Formula & Symmetry & Case & Functional & Remark & Result \\
\hline
β-silicon nitride & P6$_3$/m & magnesium–oxygen defect pair (Mg$_{Si}$–O$_{i}$), charge -1, spin 1/2, about Cs symmetry, nucleus: N with 2 Si at 1.64 to 1.66 Å and 1 Mg at 1.92 Å, 2.75 Å from the atom with the most spin, mean of 2 alike & r2SCAN on HSE06 geometries & in a test radical the isotropic part was over 25% off the all-electron value & isotropic ¹⁴N hyperfine coupling a 1.50 MHz; axial ¹⁴N hyperfine coupling b (A∥ = a + 2b) 1.79 MHz \\
non-crystalline Ga-Zn oxide of metal composition Ga:Zn = 1:5 & - & O atom (bonded to 1 Ga and 3 Zn at 1.90 to 2.13 Å), melt-quench model no. 7, without defects & r2SCAN with semicore states & such values missed their lab check; a learned potential made the glass & quadrupole coupling C_Q of ¹⁷O -3.81 MHz \\